{"compound": "antipolar o-ZrO2 (001) film (Pbca, freestanding, 6 cation layers thick)", "system": "planes indexed in a 10.1 × 5.3 × 5.1 Å lattice, strained by +1.5% along both in-plane axes, bare surfaces", "method": "r²SCAN+rVV10", "remark": "not checked against measurements; it may have no barrier to the lower form; only metastable", "surface stress along the cell's 5.34 Å edge (positive if tensile) [N/m]": 0.41, "surface stress perpendicular to the cell's 5.34 Å edge (positive if tensile) [N/m]": -3.13, "magnitude of the shear surface stress along the cell's 5.34 Å edge [N/m]": 0.01}